Simulation summary

At the optB86b-vdW on r²SCAN geometries level, rhodium diffusion by exchange with a vacancy in Ru1 Ti1 in Pm-3m, cubic (Ru-site substitutional–vacancy pair, vacancy also on the Ru site) (remark: not checked against measurements; an upper bound; activation energies built on it missed their lab check) shows a migration barrier (in all three dimensions) of 4.05 eV and a top of the highest hop in which the guest moves (above the lowest guest-vacancy pair) of 3.86 eV.
According to HSE06, Al on La's site next to interstitial O in hexagonal La2O3 in P-3m1 (charge +1, spin 1/2, about C1 symmetry, nucleus: La with 8 O at 2.31 to 2.97 Å, 2.97 Å from the atom with the most spin) (remark: the isotropic part lacks core polarization) has a principal ¹³⁹La hyperfine value (smallest in size) of -8.97 MHz, a principal ¹³⁹La hyperfine value (middle in size) of -11.6 MHz and a principal ¹³⁹La hyperfine value (largest in size) of -15.8 MHz.
According to HSE06 ΔSCF on r²SCAN geometries, an In atom (neighbours O at 2.11, 2.12, 2.16, 2.19, 2.29 and 2.35 Å; nearest metal Ga at 3.05 Å; 2.94 Å from the defect) at interstitial H (charge +1; as a hydroxyl; nearest metals Ga at 2.4 Å, Ga at 2.4 Å, Ga at 2.4 Å, In at 2.8 Å and In at 2.9 Å) in amorphous ternary oxide containing indium and gallium in a mole ratio of 2 to 1 (remark: not checked against measurements; a learned potential made the glass; without the cell's charged background, about 0.2 eV higher per unit of positive charge) has a core-level In 3d binding-energy shift (relative to its element's mean in the defect-free film) of 0.14 eV.
According to r²SCAN on HSE06 geometries, Fe(Ga)–Al(Ga) in Ga1 N1 (charge 0, spin 5/2, about C1 symmetry, nucleus: Ga with 4 N at 1.94 to 1.96 Å, 3.17 Å from the atom with the most spin) has a quadrupole coupling eQVzz/h of ⁶⁹Ga of 4.14 MHz and a net spin on the atom (in its Voronoi cell) of 0.009 electrons.
At the r2SCAN level, Si self-diffusion along the Σ3 (112)[1-10] symmetric tilt grain boundary in diamond-cubic Si (defect charge 0) (remark: not checked against measurements) shows a formation energy of the Si vacancy of 3.35 eV and a formation energy of the Si self-interstitial of 2.43 eV.
According to PBEsol, tetragonal (P42/nmc) ZrO2 with Se on 1.56% of the anion sites (stress-free, Zr32O63Se cell) (remark: not checked against measurements) has a calculated band gap (counting any defect levels) of 3.1 eV.
According to HSE06 ΔSCF on r²SCAN geometries, Li(i)–Ge(Si) in α-quartz SiO2 in P3221, trigonal (charge +1, atom: O with 1 Si at 1.64 Å, 1 Ge at 1.77 Å and 1 Li at 1.93 Å, 1.8 Å from the defect) (remark: such values missed their lab check) has a core-level O 1s binding-energy shift (relative to the perfect crystal) of 1.27 eV.
According to HSE06, a Mn(In) center in cubic In2O3 (In site, CN = 6 (O), d_avg = 2.19 Å, M = 3 μB (q = +1), 4 μB (q = 0), metastable at q = +1) (remark: such barriers missed their lab check, and real ones can be far lower) has a classical capture barrier from the configuration-coordinate curves (electron capture at charge +1) of 0.02 eV and a Marcus capture barrier (electron capture at charge +1) of 0.01 eV.
According to RPBE on rescaled rev-vdW-DF2 geometries, O adsorbed on Si/Ti-terminated Ti5Si3(0001) (O at 2.1 at./nm², strongest binding site) (remark: the same calculation in rev-vdW-DF2 missed its lab check on pure metals) has an adsorption energy (O taken from gaseous H2O minus H2, negative if exothermic) of -2.70 eV.
At the r²SCAN on HSE06 geometries level, a Li(Al) center in Al1 N1 (charge 0, spin 1, about Cs symmetry, nucleus: Al with 4 N at 1.87 to 1.91 Å, 1.89 Å from the atom with the most spin, mean of 2 alike) (remark: the isotropic part lacks core polarization) shows an isotropic ²⁷Al hyperfine coupling a of -12.4 MHz and an axial ²⁷Al hyperfine coupling b (A∥ = a + 2b) of 0.40 MHz.
According to r²SCAN-D4//ωB97X-D3(BJ), the product-side complex of the gas-phase protolysis Ti(CH3CH(CH3)O)4 + HI = Ti(CH3CH(CH3)O)3I + CH3CH(CH3)OH (multiplicity: singlet) (remark: not checked against measurements) has an enthalpy at 298 K relative to the separated reactants of -73.7 kJ/mol.
At the rev-vdW-DF2 on r²SCAN+rVV10 geometries level, the reaction Si-O + HBr → Si-Br + H-O of one molecule with one Si-O bond in a-SiO2 with OH:Si = 1:6 (Si36O75H6 cell) (one typical bond, r = 1.59 Å, θ(Si–O–Si) = 172°, nearest neighbors of attacked Si: 4 O, of leaving O: 2 Si) (remark: not checked against measurements; the glass is a bond-switching model) shows an energy of the molecule beside the bond before it reacts (relative to the free gas and the empty glass) of 0.59 eV.